KNaBi2Hf4O12 (Pmm2, No. 25) by DFT-PBE (remark: doubtful: it includes the strain energy of another functional's geometry) → ΔE_mix vs. Amm2 KBiHf2O6 and Amm2 NaBiHf2O6 0.407 meV per atom